Calculated properties

crystal & system & functional & remark & shortest Cl-Ti distance from the solute [Å] & shortest Cl-W distance from the solute [Å] & shortest Cl-Si distance from the solute [Å] & Cl solute charge from Bader analysis [e] & Hirshfeld-partitioned magnetic moment of solute Cl [Bohr magnetons] & Voronoi volume of the Cl solute [Å³] \\
\hline
Cl substituting for Si at the coincidence interface of tetragonal WSi2(110) with Ti-terminated TiN(111) & most stable site, one solute atom per 0.71 nm², matched at 4:9 surface cells, rotated by 0.2°, TiN strained by 1.2% and 0.4% & DFT-r2SCAN & an idealized interface, with no sites tried inside the TiN & 2.28 & 2.46 & 2.66 & -0.82 & 0.00 & 14.6 \\